oxygen vacancy near the HfO2/GaN(0001) interface (a-HfO2/GaN(000-1) N-face, interface 2, 1.9 Å into the a-HfO2, site bonded to 2 Hf) was studied in r2SCAN (remark: one site in one model; shallow levels aren't counted; a nearby site is lower; a lower state of another sort isn't counted; includes a wider rearrangement of the stack; a lower structure may be missing), where its stable charge state at the VBM of GaN equals 2 e and its thermodynamically stable charge state at EF = E_CBM in GaN equals 1 e.

Within HISS, a twofold-coordinated N with a dangling bond (bonded to two Si) near Si3N4/GaN interfaces on polar GaN faces (a-Si3N4/GaN(0001) Ga-face, interface 1, 5.4 Å into the a-Si3N4) (remark: one site in one model; shallow levels aren't counted) is found to have a stable charge state at the VBM of GaN of 1 e and a thermodynamically stable charge state at EF = E_CBM in GaN of -1 e.

Within r2SCAN, F on N's site with added H near the interface of Al2O3 on GaN(0001) (interface 1 (Al2O3 on Ga-polar GaN(0001)), 0.4 Å into the GaN) (remark: one site in one model; shallow levels aren't counted) is found to have a stable charge state at the VBM of GaN of 3 e and a thermodynamically stable charge state at EF = E_CBM in GaN of 1 e.

substitutional N on the O site near the interface of SiO2 on the polar faces of GaN (at 2.0 Å from interface 2 into amorphous SiO2 (GaN (000-1), N face, against SiO2), site bonded to 1 Ga plus 1 Si) was studied in TASK (remark: one site in one model; shallow levels aren't counted), where its stable charge state at the VBM of GaN equals 2 e and its thermodynamically stable charge state at EF = E_CBM in GaN equals -1 e.

Within TASK, an N vacancy near the interface of pseudomorphic Al0.5Ga0.5N on GaN(0001) (1.5 Å into the Al0.5Ga0.5N from interface 2, the N face, (000-1), of GaN against Al0.5Ga0.5N, at a site bonded to 2 Al + 2 Ga) (remark: one site in one model; shallow levels aren't counted) is found to have a stable charge state at the VBM of GaN of 1 e and a thermodynamically stable charge state at EF = E_CBM in GaN of -1 e.